Computed values

1. GeBi2Te4, sheet, +2% in-plane biaxial strain: r2SCAN elastic strain energy 6.068 meV atom⁻¹, mean normal membrane stress (tension positive) 1.996 N/m
2. rhombohedral V2Mo2O11 (No. 166), -1.5% [0001] uniaxial strain: r2SCAN+D3(BJ)-ATM (remark: doubtful) hole effective mass (harmonic mean over directions) 2.080 m₀
3. FeCoMn (P3m1): PBEsol (remark: doubtful) density 9.345 g/cc, avg. NN distance rNN 2.402 Å, lattice parameter along the a axis 2.420 Å, c-axis lattice parameter 5.948 Å, average Mn-site bond length (12 nearest neighbors) 2.416 Å
4. hexagonal WN (No. 186): LDA computed energy band gap 0.00 eV
5. LaBiAl2O6 (I-42m), +1.2% biaxial strain in the (001) plane: r2SCAN volume 11.0 Å3/atom
6. rhombohedral Ga5AlN6 (No. 146), -1% [0001] uniaxial strain: PET-OMat-S (machine-learned potential) volume 11.5 Å3/atom
7. orthorhombic TiSiO4 (No. 65), under biaxial strain of -0.8% in the (001) plane: SevenNet-0 (machine-learned potential) elastic strain energy 1.456 meV atom⁻¹, mean in-plane stress (negative in compression) -3.166 GPa
8. Pt3Cd4 (C2/m): PET-OMat-S (machine-learned potential) volume 21.0 Å3/atom
9. orthorhombic Ni3Zn3In2 (No. 25): MACE-MPA-0 (machine-learned potential) lowest zone-centre optic mode frequency (negative when imaginary) 70.32 cm-1
10. orthorhombic AlB2P3 (No. 63), external pressure of 2 GPa: rev-vdW-DF2 longest Al–neighbour distance in the first coordination sphere 2.282 Å, volume change -7.362 %
11. Ga2CO (P-6m2): LDA volume 11.2 Å3/atom
12. rhombohedral GeS (No. 160), under biaxial strain of -3% in the (0001) plane: MACE-MPA-0 (machine-learned potential) (remark: doubtful: it relaxed to a cell whose proportions differ from the given one's by over 8%; without LO-TO splitting) ω_max(Γ) 243 cm-1